compound	space group	method	result
tetragonal Ta₂RhPd	P4/mmm	SOGGA11	DOS within ~0.2 eV of E_F 0.815 states/eV per atom; mean Fermi speed 4.654 10⁵ m/s; orientationally averaged unscreened plasma frequency 6.086 eV; ab-plane unscreened plasma frequency 6.209 eV; ħω_p,c 5.833 eV; ⟨ρλ⟩ (orientational average) 7.322 10⁻¹⁶ Ω m²
K2LiAlH6	Fm-3m	LDA	lowest optical phonon frequency at Γ (imaginary shown as negative) 162.1 1/cm; ⟨ε_∞⟩ 3.819; zero-frequency electronic refractive index (directional average) 1.954; signed birefringence (n_ε − n_ω) 0.000
tetragonal Au₂ZnSiTe₄	I4̄2m	HSE06	average volume per atom 29.4 A^3/atom
cubic Zr₂Rh₆B	Fm3̄m	PET-MAD-S 1.6 (machine-learned potential)	ΔE_f -0.89 eV atom⁻¹
orthorhombic BaCaPd₂O₆	Amm2	mBEEF	average volume per atom 12.5 A^3/atom
monoclinic LiAg₂NbSe₂S₂	P2	PBEsol	⟨ε_∞⟩ 4.828; zero-frequency electronic refractive index (directional average) 2.197
trigonal AuAl₃P₄	P3m1	SG4	DOS within ~0.2 eV of E_F 0.298 states/eV per atom
Sr2AuP	R3m	PET-OMAD-S (machine-learned potential)	arithmetic mean of the Voigt and Reuss shear moduli 16.13 GPa; Hill-averaged Young's modulus 42.11 GPa; elastic stiffness coefficient c11 55.03 GPa; elastic stiffness coefficient c12 27.77 GPa; elastic stiffness coefficient c13 24.31 GPa; elastic stiffness coefficient c33 61.12 GPa